| formula | symmetry | system | method | remark | result |
|---|---|---|---|---|---|
| MoOCl3 | P21/c | Nb substituting for Mo, 1 in 8 | LDA | doubtful | calculated widest gap near the Fermi level 1.416 eV |
| MnB<sub>2</sub>GeO<sub>6</sub> | R-3, no. 148 | - | HSE06 | - | calculated widest gap near the Fermi level 4.888 eV; calculated gap between filled and empty levels 4.888 eV; largest spin moment on one atom 4.626 μB |
| HfTa<sub>4</sub>Nb<sub>2</sub>C<sub>7</sub> | C2/m, no. 12 | neutral vacant C site (next to 2 Nb and 4 Ta), periodic cell with 28 atoms | r2SCAN | - | density of states within about 0.4 eV of the Fermi level 0.322 states/eV per atom |
| In<sub>3</sub>Se<sub>4</sub> | R-3m, no. 166 | Sr incorporated on the In sublattice (3-fold site), 1 in every 12 substituted | rVV10 | doubtful | density of states within about 0.4 eV of the Fermi level 0.212 states/eV per atom |
| Ba5Pb3O8 | I4mm | - | r2SCAN+D3(BJ) | - | calculated band gap 2.20 eV |
| (11-20) NaRhS<sub>2</sub> surface | P-3m1, no. 164 | 5.4 Å thin film | rSCAN | doubtful: it includes the strain energy of another functional's geometry | surface energy 1.12 J/m² |
| Ti6RuCu5 | Cm | neutral H interstitial, 36-atom cell | r2SCAN | - | largest shift of a host atom 0.068 Å |
| (100) Ca<sub>3</sub>Cu<sub>2</sub>Al<sub>7</sub> surface | C2/m, no. 12 | 13.5 Å thin film | r2SCAN | - | density of states within about 0.2 eV of the Fermi level 0.426 states/eV per atom |
| AsNbO<sub>4</sub> | P-1, no. 2 | - | r2SCAN+D3(BJ)-ATM | - | volume 13.8 Å³ per atom |
| MnPtGe | P-6m2, no. 187 | - | MACE-MPA-0 (machine-learned potential) | - | lowest optical phonon at the zone centre (negative if imaginary) 70.24 cm⁻¹ |
| CoAuSn<sub>6</sub> | R-3, no. 148 | Ni incorporated on the Co sublattice, 1 in every 4 substituted | r2SCAN | - | substitution energy -0.77 eV |
| Ba2SrCa | R3m | (11-20) surface, 4.2 Å film | r2SCAN | doubtful: the cells may differ in a second way, such as a distortion that only some of them made, so their differences needn't come from the stated change | surface energy 0.39 J/m² |
| SO<sub>3</sub> | P2<sub>1</sub>/c, no. 14 | H incorporated on the O sublattice (site 1 of 3), 1 in every 24 substituted | SevenNet-l3i5+D3(BJ) (machine-learned potential) | - | substitution energy 2.15 eV |
| (010) TiNbAl<sub>6</sub> surface | C2/m, no. 12 | 5.7 Å thin film | r2SCAN | - | density of states within about 0.2 eV of the Fermi level 0.690 states/eV per atom |
| macedonite (PbTiO<sub>3</sub>) | - | vanadium incorporated on the Ti sublattice, V doping level: 8.33% | HSE06 | doubtful: differences from other cells or methods may come from unequal k-meshes, smearings or other settings | largest spin moment on one atom 0.772 μB |
| (11-20) La<sub>2</sub>YSc surface | R3m, no. 160 | 5.3 Å thin film | r2SCAN+SOC | doubtful: it includes the strain energy of another functional's geometry | surface energy 0.95 J/m² |